Computed values

Within GGA-PBE, NaMoO2 (R-3m) (+1.2% biaxial strain in the (0001) plane) is found to have a D(E) averaged from about 0.2 eV below to about 0.2 eV above EF of 0.301 states/eV per atom, an average vF of 5.897 10⁵ m/s, a strain energy of 3.329 meV per atom and an average in-plane normal stress (+ tensile, − compressive) of 4.043 GPa.